Computed values

Within DFT (PBEsol), NiCu$_{2}$Al (P4/mmm) is found to have a density of electronic states g(E) within roughly 0.4 eV on either side of the Fermi level of 0.414 states/eV per atom, a Voigt–Reuss–Hill shear modulus of 66.35 GPa, a Young's modulus (Voigt–Reuss–Hill average) of 176.2 GPa, a C11 of 212.8 GPa, a C12 of 162.3 GPa and a C13 of 139.4 GPa.
Within r2SCAN meta-GGA, Cu incorporated on the Ni sublattice ($\mathrm{Cu_{Ni}}$) in CaNi$_{2}$O$_{5}$ (Cmcm) (25% Cu substitution) (remark: not the ground state; doubtful) is found to have a total spin moment m$_{s}$ of the cell of 6.101 Bohr magnetons.
Within DFT (PBEsol), a CuInSn(100) slab (P4/nmm) (4.5 Å thick film) is found to have a calculated E$_{gap}$ of 0.0 eV.
Si incorporated on the C sublattice ($\mathrm{Si_{C}}$) (site 5 of 5) in TaNb$_{9}$C$_{5}$ (P3m1) (6.67% Si substitution) was studied in DFT (PBEsol), where its density of electronic states g(E) within roughly 0.4 eV on either side of the Fermi level equals 0.527 states/eV per atom.
Within MACE-MPA-0 (machine-learned potential), Cu$_{2}$ZnIn$_{2}$Se$_{4}$S (Cm) is found to have a transverse wave speed c$_{T}$ in a polycrystalline solid of 1.995 km s⁻¹ and a θ$_{D}$ from the mean sound velocity of 229.8 K.
Within optB88-vdW, a thin (0001)-oriented layer of Fe$_{2}$Co$_{3}$ (parent-cubic {111} orientation, thickness of about 8 Å, with replacement of the outermost cobalt by manganese) is found to have a density of electronic states g(E) within roughly 0.2 eV on either side of the Fermi level of 0.971 states/eV per atom, a DOS spin polarization near E$_{F}$ of -60.93 % and a largest atomic spin magnetic moment of 4.060 Bohr magnetons.
Within SCAN+rVV10, Cu3PS4 (Pmn21) is found to have a formation energy from the elements of -0.4 eV atom⁻¹.
Within r2SCAN meta-GGA, Zr$_{2}$TaNb$_{2}$Fe (C2/m) is found to have an atomic volume of 19 Å^3/atom.
A thin (110)-oriented layer of TiPt$_{2}$Al (≈8 Å thick, Al → Ga substitution at the outermost Al sites) was studied in HSE12s, where its calculated E$_{gap}$ equals 0.0 eV.
Within DFT (PBEsol), Y$_{2}$AgZn$_{4}$Al$_{3}$ (C222) (remark: doubtful) is found to have a density of electronic states g(E) within roughly 0.4 eV on either side of the Fermi level of 0.390 states/eV per atom.
Pb incorporated on the In sublattice ($\mathrm{Pb_{In}}$) in In$_{2}$V$_{2}$O$_{7}$ (C2/m) (12.5% Pb substitution) was studied in EV93, where its total spin moment m$_{s}$ of the cell equals 6.999 Bohr magnetons and its largest atomic spin magnetic moment equals 1.030 Bohr magnetons.
Within HSE06 hybrid DFT, In4Al2P3Sb3 (R3) (remark: doubtful: it includes the strain energy of another functional's geometry) is found to have a formation energy from the elements of -0.2 eV atom⁻¹.
Within MS-B86bl, Zr$_{3}$HfTi$_{2}$GeSi$_{2}$ (Amm2) is found to have a density of electronic states g(E) within roughly 0.4 eV on either side of the Fermi level of 0.684 states/eV per atom.
A neutral Al-on-P antisite (next to 4 Al) in In2Al3P2As3 (Imm2) (30-atom cell, from the pure elements) was studied in DFT-LDA (remark: doubtful: it includes the strain energy of another functional's geometry), where its formation energy E$_{f}$ equals 3.6 eV.
Within DFT (PBEsol), Fe incorporated on the Mn sublattice ($\mathrm{Fe_{Mn}}$) in LaMn$_{2}$SiN (Cmcm) (1 out of 12) (remark: not the ground state) is found to have a lattice constant a of 3.817 Å, a lattice parameter b of 10.63 Å, a c lattice constant of 6.910 Å, a mean dopant–nearest-neighbour distance of 1.794 Å and a ΔV$_{atom}$/V$_{atom}$ of -0.266 %.
Within HSE06 hybrid DFT, K incorporated on the Sr sublattice ($\mathrm{K_{Sr}}$) in antiperovskite Sr$_{3}$SnO (Pm-3m) (1 out of 21) is found to have a calculated energy separation between the highest filled and lowest empty states of 0.000 eV.
RbLi2BrCl2 (Immm) was studied in r2SCAN meta-GGA, where its calculated E$_{gap}$ equals 5.6 eV.
MgHgTeSe (Pm) was studied in LMBJ, where its directionally averaged hole effective mass (harmonic mean) equals 0.552 m₀.
Within r2SCAN+D3(BJ)-ATM, neutral Ta on the W site ($\mathrm{Ta_{W}}$) (next to 8 W) in TaW$_{8}$ (I4/mmm) (27 atoms per supercell) (remark: doubtful) is found to have a density of electronic states g(E) within roughly 0.4 eV on either side of the Fermi level of 0.398 states/eV per atom.
a Li$_{5}$CuO$_{4}$(100) slab (P-1) (6.6 Å thick film) was studied in r2SCAN+D3(BJ), where its E$_{vac}$ − E$_{CBM}$ equals 2.8 eV.
SrPdTe (P-6m2) was studied in PET-MAD-S 1.6 (machine-learned potential), where its formation energy from the elements equals -1.3 eV atom⁻¹.
a Ca$_{2}$LaAg$_{2}$Ge$_{2}$(11-20) slab (R-3m) (11.4 Å thick film) was studied in HSE06 hybrid DFT, where its vacuum work function equals 3.2 eV.
Within DFT (PBEsol), the (100) surface of Ni4Cu3Al (I4/mmm) (7.2 Å film) is found to have a surface energy of 2.3 J m⁻².
Within HSE03, BaSrLa$_{2}$Co$_{4}$O$_{10}$ (I4/mmm) (remark: doubtful: the run may have ended in a false, metastable or unconverged electronic or spin state) is found to have a magnetic moment of 0.6 μB per atom.
Within PBEsol+D3(BJ), a thin (001)-oriented layer of CuBiO$_{3}$ (around 13 Å in thickness, indices relative to the ordered structure's axes, outermost Bi exchanged for As) is found to have a calculated E$_{g}$^dir of 0.436 eV.
Cl incorporated on the O sublattice ($\mathrm{Cl_{O}}$) (site 1 of 2) in ferroelectric CsH$_{2}$AsO$_{4}$ (1 out of 16) was studied in DFT (PBEsol), where its total spin moment m$_{s}$ of the cell equals 1 Bohr magnetons and its largest atomic spin magnetic moment equals 0.158 Bohr magnetons.
Within r2SCAN+SOC, Sc incorporated on the Ti sublattice ($\mathrm{Sc_{Ti}}$) (11-fold site) in Ti$_{2}$Si$_{3}$ (Fmmm) (1 out of 12) is found to have a density of electronic states g(E) within roughly 0.4 eV on either side of the Fermi level of 0.344 states/eV per atom.
Within r2SCAN meta-GGA, Se incorporated on the P sublattice ($\mathrm{Se_{P}}$) (site 1 of 2) in SrP (P-62m) (1 out of 18) is found to have an energy of substitution of -0.4 eV.
Within HSE06 hybrid DFT, TaW$_{4}$N$_{5}$ (Cm) is found to have a density of electronic states g(E) within roughly 0.4 eV on either side of the Fermi level of 0.379 states/eV per atom.
Within MACE-MPA-0 (machine-learned potential), Si incorporated on the As sublattice ($\mathrm{Si_{As}}$) in UAs (Pm-3m) (1 out of 16) is found to have an energy of substitution of 1.1 eV.
Within r2SCAN+rVV10, a CaNi$_{2}$P$_{4}$(010) slab (Fddd) (11.5 Å thick film) is found to have a vacuum work function of 4.0 eV.
Within BLYP, Sn incorporated on the As sublattice ($\mathrm{Sn_{As}}$) in BaPtAs$_{2}$O$_{8}$ (C2/m) (1 out of 6) (remark: doubtful: it includes the strain energy of another functional's geometry) is found to have an energy of substitution of 0.6 eV.